Crystal, Symmetry, Case, Functional, Remark, Surface energy [J/m²]
Sc3SiSe(0 0 1) surface, P21/m, 15.1 Å thick film, PET-MAD-S 1.6 (machine-learned potential), -, 1.0
In2Ga3As2Sb3, Imm2, "(100) surface, 8.6 Å film", MACE-MPA-0 (machine-learned potential), -, 0.4
CaY3Zr2N6(1 0 0) surface, C2/m, 21.3 Å thick film, HSE06 hybrid DFT, doubtful: it includes the strain energy of another functional's geometry, 1.3
Ti4W(0 1 0) surface, P21/m, 9.1 Å thick film, HSE06 hybrid DFT, doubtful: it includes the strain energy of another functional's geometry, 2.2